Calculated properties

Formula  Symmetry  Case  experiment  Functional  Result
In2O7Si2  P21/m, monoclinic  -  In2O7Si2 (C2/m): density = 5112 kg/m³  r²SCAN  density ρ 5.090 g cm⁻³; mean NN distance 1.713 Å; unit-cell edge length a 4.949 Å; lattice parameter b 7.705 Å; c lattice constant 7.232 Å; β (conventional cell) 109.7 deg
Br2NiO2Sr2  I4/mmm, tetragonal  ↑↓↑↓ spin stacking of (110) planes  -  rev-vdW-DF2  density ρ 5.161 g cm⁻³; mean NN distance 2.474 Å
BiPd2Y  P4/mmm, tetragonal  P4/mmm atomic arrangement with 67% mixed pairs  -  r²SCAN  density ρ 10.22 g cm⁻³; mean NN distance 3.037 Å
CoFeZn2Zr8  I4/mmm, tetragonal  -  -  GGA-PBEsol  density ρ 7.242 g cm⁻³; mean NN distance 2.815 Å; unit-cell edge length a 4.528 Å; c lattice constant 21.81 Å; Zr-site bond distance averaged over the first neighbor shell 3.040 Å
Hf3P4Ti  P2/c, monoclinic  -  -  r²SCAN  density ρ 8.508 g cm⁻³; mean NN distance 2.558 Å; unit-cell edge length a 6.327 Å; lattice parameter b 7.307 Å; c lattice constant 6.337 Å; β (conventional cell) 109.6 deg
CS2Sc4Se  P-1, triclinic  -  -  r²SCAN  density ρ 4.058 g cm⁻³; mean NN distance 2.454 Å; unit-cell edge length a 7.178 Å; lattice parameter b 7.266 Å; c lattice constant 7.325 Å
GaS3Sc3Se3  R3, rhombohedral  -  -  HSE  density ρ 4.062 g cm⁻³; mean NN distance 2.555 Å; unit-cell edge length a 6.538 Å; c lattice constant 17.81 Å; mean distance between the gallium site and the 6 closest atoms 2.568 Å
Nb2Mn3Au  P63/mmc  -  -  r²SCAN  density ρ 10.81 g cm⁻³; mean NN distance 2.476 Å; unit-cell edge length a 4.824 Å; c lattice constant 8.348 Å; mean distance between the gold site and the 12 closest atoms 2.714 Å
C3Ge4NbSi6  R3m, rhombohedral  -  -  r²SCAN  density ρ 4.201 g cm⁻³; mean NN distance 2.099 Å; unit-cell edge length a 3.554 Å; c lattice constant 63.74 Å; mean distance between the niobium site and the 3 closest atoms 2.146 Å
AlCd2CuTe4  I-42m, tetragonal  -  -  HSE  density ρ 5.470 g cm⁻³; mean NN distance 2.687 Å; unit-cell edge length a 6.294 Å; c lattice constant 12.66 Å; mean distance between the aluminum site and the 4 closest atoms 2.641 Å
CsSrH3  Pm-3m  -  -  r²SCAN  density ρ 3.222 g cm⁻³; mean NN distance 2.635 Å; unit-cell edge length a 4.866 Å; mean distance between the strontium site and the 6 closest atoms 2.433 Å
Ga4Ta3  Immm, orthorhombic  -  -  r²SCAN  density ρ 12.10 g cm⁻³; mean NN distance 2.606 Å; unit-cell edge length a 2.834 Å; lattice parameter b 4.520 Å; c lattice constant 17.61 Å; Ga-site bond distance averaged over the first neighbor shell 2.576 Å
Ge2La2Te7  C2/m, monoclinic  -  -  GGA-PBEsol  density ρ 5.352 g cm⁻³; mean NN distance 2.745 Å; unit-cell edge length a 9.815 Å; lattice parameter b 12.72 Å; c lattice constant 7.216 Å; β (conventional cell) 115.0 deg
CrTl  Fd-3m, cubic  -  -  r²SCAN  density ρ 9.810 g cm⁻³; mean NN distance 3.043 Å; unit-cell edge length a 7.028 Å; mean distance between the thallium site and the 8 closest atoms 3.043 Å
Ag2BaPbZn  Imm2, orthorhombic  -  -  r²SCAN  density ρ 8.057 g cm⁻³; mean NN distance 2.869 Å; unit-cell edge length a 4.694 Å; lattice parameter b 4.766 Å; c lattice constant 11.53 Å; mean distance between the lead site and the 4 closest atoms 2.843 Å
AgAu3Cr2Ni2  Fmmm, orthorhombic  -  -  r²SCAN  density ρ 12.73 g cm⁻³; mean NN distance 2.747 Å; unit-cell edge length a 7.639 Å; lattice parameter b 7.898 Å; c lattice constant 7.959 Å; mean distance between the nickel site and the 12 closest atoms 2.769 Å
S4Te4VW3  Pm, monoclinic  -  -  r2SCAN+D3(BJ)  density ρ 7.893 g cm⁻³; mean NN distance 2.492 Å; unit-cell edge length a 5.782 Å; lattice parameter b 3.342 Å; c lattice constant 13.52 Å; β (conventional cell) 90.29 deg
GePd4  P4/nbm, tetragonal  -  -  r²SCAN  density ρ 10.54 g cm⁻³; mean NN distance 2.473 Å; unit-cell edge length a 5.660 Å; c lattice constant 4.902 Å; mean distance between the palladium site and the 10 closest atoms 2.810 Å
In2AlAs3  Cm  -  -  GGA-PBEsol  density ρ 5.062 g cm⁻³; mean NN distance 2.543 Å; unit-cell edge length a 15.58 Å; lattice parameter b 4.201 Å; c lattice constant 10.03 Å; β (conventional cell) 105.8 deg
MnAl2Ge  Cmcm  spins alternating (100) planes  -  GGA-PBEsol  density ρ 5.214 g cm⁻³; mean NN distance 2.482 Å
SrAg2GeS3Se  P21  -  -  HSE  density ρ 4.822 g cm⁻³; mean NN distance 2.413 Å; unit-cell edge length a 7.132 Å; lattice parameter b 6.854 Å; c lattice constant 7.765 Å; β (conventional cell) 90.83 deg
BInLi2S4  I-4, tetragonal  -  -  HSE  density ρ 2.978 g cm⁻³; mean NN distance 2.128 Å; unit-cell edge length a 5.509 Å; c lattice constant 9.840 Å; mean distance between the lithium site and the 4 closest atoms 2.445 Å
Ag3HfZr2  I4/mmm, tetragonal  -  -  r²SCAN  density ρ 9.743 g cm⁻³; mean NN distance 3.004 Å; unit-cell edge length a 4.255 Å; c lattice constant 25.78 Å; mean distance between the silver site and the 8 closest atoms 3.009 Å
AlCa4CdNi4  Pmmm, orthorhombic  -  -  r²SCAN  density ρ 4.390 g cm⁻³; mean NN distance 2.658 Å; unit-cell edge length a 4.102 Å; lattice parameter b 5.538 Å; c lattice constant 8.901 Å; Ni-site bond distance averaged over the first neighbor shell 2.779 Å